First-principles data

monoclinic C5H5Cl2Ru in C2/c by r²SCAN+rVV10 shifted to the HSE06 gap -> refractive index at long wavelengths 2.03, electronic permittivity 4.10, refractive index at 589 nm 2.18, birefringence at long wavelengths 0.327, birefringence at 589 nm 0.546, onset of direct absorption at 1 per μm 2.21 eV
RbSr2CdF8 in Pmmm by r²SCAN shifted to the HSE06 gap -> refractive index at long wavelengths 1.49, electronic permittivity 2.22, refractive index at 589 nm 1.51, birefringence at long wavelengths 0.103, birefringence at 589 nm 0.117, onset of direct absorption at 1 per μm 2.86 eV
tetragonal MgZnSn2As4 in I-4 by r²SCAN+rVV10 shifted to the HSE06 gap -> refractive index at long wavelengths 3.31, electronic permittivity 11.0, refractive index at 589 nm 4.06, birefringence at long wavelengths 0.005, birefringence at 589 nm 0.036, onset of direct absorption at 1 per μm 1.05 eV
rhombohedral Co2Fe3Nb(PO4)6 in R3 by r²SCAN+U shifted to the HSE06 gap -> refractive index at long wavelengths 1.81, electronic permittivity 3.27, refractive index at 589 nm 1.86, birefringence at long wavelengths 0.017, birefringence at 589 nm 0.014, Abbe number 22
triclinic ZnV4(PO4)6 in P-1 by r²SCAN+U shifted to the HSE06 gap -> refractive index at long wavelengths 1.95, electronic permittivity 3.82, refractive index at 589 nm 2.05, birefringence at long wavelengths 0.158, birefringence at 589 nm 0.207, Abbe number 10
La3Fe4CmO12 in Pm by r²SCAN+U shifted to the HSE06 gap -> refractive index at long wavelengths 2.25, electronic permittivity 5.07, refractive index at 589 nm 2.34, birefringence at long wavelengths 0.026, birefringence at 589 nm 0.028, Abbe number 19
PtSiS in Pca21 by r²SCAN shifted to the HSE06 gap -> refractive index at long wavelengths 3.59, electronic permittivity 12.9, refractive index at 589 nm 4.23, birefringence at long wavelengths 0.031, birefringence at 589 nm 0.051, onset of direct absorption at 1 per μm 2.29 eV
trigonal BaHgZnF6 in P312 by r²SCAN shifted to the HSE06 gap -> refractive index at long wavelengths 1.52, electronic permittivity 2.32, refractive index at 589 nm 1.54, birefringence at long wavelengths 0.022, birefringence at 589 nm 0.024, Abbe number 58